Computed values

amorphous SiO2 surface with Si-CH3 species at an areal density of 4.1 nm⁻², C atom (in C7H6O; bonded to H and 2 C; one of 5 alike) of reacted benzaldehyde (turned into C8H9O (with CH3 from the slab, on Si)), coverage 0.69 per nm²
functional: r2SCAN on r2SCAN+rVV10 geometries
remark: one small patch, and a learned potential made the glass; other products may be lower
ground-state Bader charge of C: -0.16 e
final-state partial charge on C from Bader analysis, including the charge of the core hole: -1.23 e
Bader electron gain ΔN of the adsorbate in response to core ionization (overestimates the transferred charge): 0.13
range of initial-state C 1s core-level shifts among like atoms (max − min): 0.09 eV

AlN(10-10), with one NH2 on each top Al and one H on each top N, C atom (in CH5AlN; bonded to 3 H and Al) of the adsorbed product of the step N-AlMe2* + NH3 → N-AlMe(NH2)* + CH4 (earlier: AlMe3 monomer binds at N-H and loses Me as CH4), coverage 1.08 per nm²
functional: r2SCAN on r2SCAN+rVV10 geometries
remark: the product may have lower forms
ground-state Bader charge of C: -0.64 e
final-state partial charge on C from Bader analysis, including the charge of the core hole: -1.33 e
Bader electron gain ΔN of the adsorbate in response to core ionization (overestimates the transferred charge): 0.15

Si(100)-p(2×2) (clean, buckled dimers), C atom (in C6H15O3Si; bonded to 2 H, O and C; one of 2 alike) of reacted Si(OEt)4 (split into C6H15O3Si (on Si) and C2H5O (on Si)), coverage 0.85 per nm²
functional: r2SCAN on r2SCAN+rVV10 geometries
remark: other products may be lower
ground-state Bader charge of C: 0.56 e
range of initial-state C 1s core-level shifts among like atoms (max − min): 0.34 eV

a-HfO2 functionalized with OH at 6.7 groups/nm², C atom (bonded to 2 O and C) of intact adsorbed EtCOOH, coverage 0.84 per nm²
functional: r2SCAN on r2SCAN+rVV10 geometries
remark: one small patch, and a learned potential made the glass; less sure, as electrons probably drifted into a level that the hole pulls down
final-state partial charge on C from Bader analysis, including the charge of the core hole: 0.44 e
Bader electron gain ΔN of the adsorbate in response to core ionization (overestimates the transferred charge): 0.35

Ru(0001) (clean surface), C atom (in C14H17Ru; bonded to H, 2 C and Ru; one of 5 alike) of the adsorbed product of the step Ru(EtCp)2 → C14H17Ru* + H* (Ru(EtCp)2 dissociates at a C-H bond of an ethyl's CH3), coverage 0.99 per nm²
functional: r2SCAN on r2SCAN+rVV10 geometries
remark: the product may have lower forms; the hole is probably overscreened in this small cell; a charge-transfer final state, so the main line may lie higher
final-state partial charge on C from Bader analysis, including the charge of the core hole: -1.23 e
Bader electron gain ΔN of the adsorbate in response to core ionization (overestimates the transferred charge): 0.75

Ir(111) (clean surface), C atom (bonded to H and 2 C, and to 2 Ir of the surface) of intact adsorbed RuCp2, coverage 0.98 per nm²
functional: r2SCAN on r2SCAN+rVV10 geometries
remark: partly dissociated, with a bond stretched by over 18%; at best metastable, as a reacted form is lower
ground-state Bader charge of C: -0.18 e
final-state partial charge on C from Bader analysis, including the charge of the core hole: -1.07 e
Bader electron gain ΔN of the adsorbate in response to core ionization (overestimates the transferred charge): 0.93

Si3N4(0001) (β phase, NH2: 6.0 nm⁻², NH: 6.0 nm⁻²), C atom (in C7H14HfN3; bonded to H, 2 C and Hf; one of 5 alike) of the adsorbed product of the step N-Hf(C5H5)(NMe2)2* + N2H4 → N-Hf(C5H5)(NMe2)(NHNH2)* + HNMe2 (earlier: HfCp(NMe2)3 binds at N-H and loses NMe2 as HNMe2), coverage 0.67 per nm²
functional: r2SCAN on r2SCAN+rVV10 geometries
remark: the product may have lower forms
ground-state Bader charge of C: -0.15 e
final-state partial charge on C from Bader analysis, including the charge of the core hole: -1.26 e
Bader electron gain ΔN of the adsorbate in response to core ionization (overestimates the transferred charge): 0.14
range of initial-state C 1s core-level shifts among like atoms (max − min): 0.13 eV

hydroxylated α-Al2O3(0001) termination with 15.3 μ-OH/nm², C atom (in C4H10AlO; bonded to H, O and 2 C) of the adsorbed product of the step O-H* + AlMe2(OiPr) → O-AlMe(OiPr)* + CH4, coverage 0.73 per nm²
functional: r2SCAN on r2SCAN+rVV10 geometries
remark: the product may have lower forms
ground-state Bader charge of C: 0.60 e
final-state partial charge on C from Bader analysis, including the charge of the core hole: -0.51 e
Bader electron gain ΔN of the adsorbate in response to core ionization (overestimates the transferred charge): 0.09

clean (110)-oriented RuAl surface, C atom (in C14H17Ru; bonded to H and 2 C, and to 2 Ru of the surface) of reacted Ru(EtCp)2 (split into C14H17Ru (on Al and Ru) and H (on Ru)), coverage 1.00 per nm²
functional: r2SCAN on r2SCAN+rVV10 geometries
remark: other products may be lower
ground-state Bader charge of C: -0.33 e
final-state partial charge on C from Bader analysis, including the charge of the core hole: -1.09 e
Bader electron gain ΔN of the adsorbate in response to core ionization (overestimates the transferred charge): 0.90

Mo(110) (clean surface), C atom (in C8H24N4Ta; bonded to 3 H and N; one of 8 alike) of reacted Ta(NMe2)5 (split into C8H24N4Ta (on Mo) and C2H6N (on Mo)), coverage 0.89 per nm²
functional: r2SCAN on r2SCAN+rVV10 geometries
remark: other products may be lower; the hole is probably overscreened in this small cell; a charge-transfer final state, so the main line may lie higher
final-state partial charge on C from Bader analysis, including the charge of the core hole: -0.74 e
Bader electron gain ΔN of the adsorbate in response to core ionization (overestimates the transferred charge): 0.82

clean NiSi(010) surface (indexed in Pnma with b as the shortest axis), C atom (in C2H3O; bonded to O and C, and to Si and Ni of the surface) of reacted acetic acid (split into C2H3O (on Ni and Si) and OH (on Si)), coverage 0.89 per nm²
functional: r2SCAN on r2SCAN+rVV10 geometries
remark: the thin slab distorts; the surface is metastable, as it has a lower form; other products may be lower
ground-state Bader charge of C: -0.20 e
final-state partial charge on C from Bader analysis, including the charge of the core hole: -0.81 e
Bader electron gain ΔN of the adsorbate in response to core ionization (overestimates the transferred charge): 0.96

bare CoSi2(111), ending in a Si-Co-Si trilayer, C atom (bonded to 3 H and C; one of 4 alike) of intact adsorbed Si(OEt)4, coverage 0.91 per nm²
functional: r2SCAN on r2SCAN+rVV10 geometries
remark: the hole is probably overscreened in this small cell
final-state partial charge on C from Bader analysis, including the charge of the core hole: -1.11 e
Bader electron gain ΔN of the adsorbate in response to core ionization (overestimates the transferred charge): 0.40

bare a-InGaZnO4, C atom (bonded to 3 H and N; one of 6 alike) of intact adsorbed ZrCp(NMe2)3, coverage 0.86 per nm²
functional: r2SCAN on r2SCAN+rVV10 geometries
remark: one small patch, and a learned potential made the glass; at best metastable, as a reacted form is lower
ground-state Bader charge of C: 0.31 e
final-state partial charge on C from Bader analysis, including the charge of the core hole: -0.78 e
Bader electron gain ΔN of the adsorbate in response to core ionization (overestimates the transferred charge): 0.15
range of initial-state C 1s core-level shifts among like atoms (max − min): 0.70 eV

clean (100)-oriented TiN surface, C atom (bonded to 3 H and O; one of 4 alike) of intact adsorbed Hf(OMe)4, coverage 0.86 per nm²
functional: r2SCAN on r2SCAN+rVV10 geometries
ground-state Bader charge of C: 0.50 e
final-state partial charge on C from Bader analysis, including the charge of the core hole: -0.63 e
Bader electron gain ΔN of the adsorbate in response to core ionization (overestimates the transferred charge): 0.70